Computed values

Q: What does HSE06+D3(BJ) give for HfTa$_{2}$S$_{2}$Se$_{4}$ [P3m1]?
A: The calculated E$_{g}$ is 0.00 eV.

Task: estimate the r2SCAN-L result for Ga$_{3}$W$_{2}$ [P$\bar{1}$].
Answer: E$_{f}$ 0.18 eV per atom

Q: What does r2SCAN meta-GGA give for Cr$_{2}$VTa$_{5}$ [I4/mmm] (+3% equibiaxial strain in (110))?
A: The average volume per atom is 16.3 A^3/atom.

Task: estimate the LAK result for GaNiZr$_{4}$ [P4/mcc] (P = 6 GPa).
Answer: density of states within about 0.4 eV of the Fermi energy 1.112 states/eV per atom